{"formula": "Rb2MnSe2", "sg": "Ibam, No. 72", "case": "neutral rubidium-site vacancy, 30-site supercell", "xc": "DFT-r2SCAN", "remark": "not the ground state", "average nearest-neighbor outward relaxation at the defect site [angstrom]": -0.025, "largest atomic shift in the host crystal [angstrom]": 0.287}